With r2SCAN, we obtain for a Zn atom (neighbours O at 1.87, 1.99, 2.06, 2.08 and 2.26 Å; nearest metal Ga at 2.90 Å) in InGaZnO₄ in the amorphous state (defect-free, melt-quenched sample 5) (remark: not checked against measurements; a learned potential made the glass) a ΔEB(Zn 1s, initial state) with respect to the pristine-film Zn average of -0.27 eV. Calculations on interstitial Ag in diamond cubic Si [Fd-3m] with r²SCAN with HSE06 band edges + a hydrogenic model with r²SCAN's band mass (remark: a lower state may be missing; less sure for a partly filled d or f shell) yield a charge-state transition level (1+/0) referenced to the VBM of 1.11 eV and a charge-state transition level (1+/0) under the CBM of 0.03 eV.